cadmium pyrophosphate [C2/m] by MACE-MPA-0+D3(BJ) (machine-learned potential) -> Θ_D (elastic) 414.0 K
HfWO4 [Pmmm] by PET-MAD-S 1.6 (machine-learned potential) -> Θ_D (elastic) 432.2 K
ScGaO3 [C2/m] by SevenNet-l3i5 (machine-learned potential) -> Θ_D (elastic) 547.2 K
Li4Br3Cl [Pm-3m] by PET-MAD-S 1.6 (machine-learned potential) -> Θ_D (elastic) 299.9 K